Simulation summary

formula, space group, functional, result
CuO6Rh2, "Pmn21, #31", HSE06, highest Cu on-site moment magnitude within atom-centered spheres 1.07 μB; highest Rh on-site moment magnitude within atom-centered spheres 0.64 μB; highest O on-site moment magnitude within atom-centered spheres 0.38 μB
Eu6NpO12, "R-3, #148", r2SCAN, C11 227 GPa; C12 112 GPa; C13 82.1 GPa; C33 230 GPa; C44 58.6 GPa; C14 -5.4 GPa
As2Co4Hf, "P42/mnm, #136", r2SCAN, DOS at EF 0.34 per eV per atom
Co3PdRh, "Cmcm, #63", r2SCAN, magnetisation μ0M 1.31 T; spin polarization P at the Fermi energy -61 %
Y3In5, Cmcm, r2SCAN, average Y Bader charge 1.52 e; average In Bader charge -0.91 e
AgRhTeO6, P-31c, r2SCAN, mean Ag Bader volume 15.8 Å3; mean Rh Bader volume 10.7 Å3; mean Te Bader volume 9.0 Å3; mean O Bader volume 12.6 Å3
NbCrRuZn, F-43m, r2SCAN, interband ε2 at 0.5 eV 13; interband ε2 at 0.75 eV 13; interband ε2 at 1 eV 21; interband ε2 at 1.25 eV 41; interband ε2 at 1.5 eV 46; interband ε2 at 2 eV 28
IrLaY, "C2/m, #12", r2SCAN, mean La Bader volume 26.4 Å3; mean Y Bader volume 16.7 Å3; mean Ir Bader volume 37.5 Å3
CeSe8Tl4Y3, "R-3m, #166", r²SCAN+rVV10, Tl 6s orbital occupancy per atom 1.9; centre of gravity of the occupied Tl 6s states with respect to the top of the valence band -5.34 eV; Tl 6p orbital occupancy per atom 0.9; Ce 5d orbital occupancy per atom 1.8; Ce 4f orbital occupancy per atom 1.2; centre of gravity of the occupied Ce 4f states with respect to the top of the valence band -0.25 eV
Ge13Ir4Yb3, "Pm-3n, #223", r2SCAN, DOS at EF 0.56 per eV per atom
AlCdCrS4, "P4122, #91", r2SCAN, net magnetization 0.00 μ_B/atom
Y8AsP3Se4, R-3m, r2SCAN, Y 4d contribution to N(EF) in states per eV per Y atom 0.60; As 4s contribution to N(EF) in states per eV per As atom 0.003; As 4p contribution to N(EF) in states per eV per As atom 0.082; P 3p contribution to N(EF) in states per eV per P atom 0.067; Se 4p contribution to N(EF) in states per eV per Se atom 0.082
C16H15FN2O4, "P-1, #2", r²SCAN+rVV10, N 2p orbital occupancy per atom 3.8; centre of gravity of the occupied N 2p states with respect to the top of the valence band -4.75 eV; F 2p orbital occupancy per atom 5.3; centre of gravity of the occupied F 2p states with respect to the top of the valence band -6.00 eV
Cu3GaS4, I-42m, r2SCAN, interband ε2 at 3 eV 0.27; interband ε2 at 5 eV 4.4
ThSiS, I4/mmm, r2SCAN, ρλ figure of merit along the worst transport axis 266 ×10⁻¹⁶ Ω m²
Ag4AlY, "F-43m, #216", r2SCAN, dNN(Ag–Ag) 2.74 Å; nearest-neighbour Ag–Al distance 3.21 Å; nearest-neighbour Y–Ag distance 3.21 Å
Al12Pt6Sr, "R-3m, #166", r2SCAN, CIELAB lightness L* 79; color coordinate a* 0.00; color parameter b* 0.00; colour coordinate C* (CIELAB) 1
C12H12BN8Tl, "P-1, #2", r²SCAN+rVV10, K/G 1.94; longitudinal sound velocity 3.16 km/s; vt 1.75 km/s; mean sound velocity vm 1.95 km/s; Debye characteristic temperature 267 K; minimum lattice thermal conductivity 0.79 W/m-K
As2CuLa2MnO2, "P-4m2, #115", r2SCAN, average La Bader charge 2.01 e; average Mn Bader charge 0.85 e; average Cu Bader charge 0.12 e; average As Bader charge -1.15 e; average O Bader charge -1.35 e
Br8Cu2MoRb, "P-1, #2", r²SCAN+U+rVV10, average Rb Bader charge 0.88 e; average Cu Bader charge 0.83 e; average Mo Bader charge 1.53 e; average Br Bader charge -0.51 e
PdPt5Sc4, "C2/m, #12", r2SCAN, Vzz(Pd) 7.94 ×10²¹ V/m²; asymmetry parameter of the electric field gradient at Pd 0.70; abs(CQ) for Pd 127 MHz; highest NQR transition frequency for Pd 35.2 MHz
Ga3Mg2V, "Cmcm, #63", r2SCAN, Vzz(Mg) 0.97 ×10²¹ V/m²; asymmetry parameter of the electric field gradient at Mg 0.18; abs(CQ) for Mg 4.66 MHz; highest NQR transition frequency for Mg 1.39 MHz; Vzz(V) -0.90 ×10²¹ V/m²; asymmetry parameter of the electric field gradient at V 0.43
GeSe3TeZr, "Cmc21, #36", r²SCAN+rVV10, centre of gravity of the occupied Te 5s states with respect to the top of the valence band -10.91 eV; Te 5p orbital occupancy per atom 4.3; centre of gravity of the occupied Te 5p states with respect to the top of the valence band -2.39 eV; Se 4p orbital occupancy per atom 4.3; centre of gravity of the occupied Se 4p states with respect to the top of the valence band -3.43 eV
Ca7Pd4Sr3, "C2/m, #12", r2SCAN, Pd 4d orbital occupancy per atom 9.7; occupied Pd 4d band center relative to the Fermi level -2.80 eV